DFT results

Calculations on TiCu2 (Cmcm) (+0.75% uniaxial strain along [001]) with DFT (r2SCAN) yield an a-axis lattice constant of 7.907 Å, a unit cell dimension b of 4.514 Å, a lattice constant c of 4.410 Å, a density ρ of 7.384 g/cm3, a mean NN distance of 2.563 Å and a minimum first-shell distance around Ti of 2.563 Å.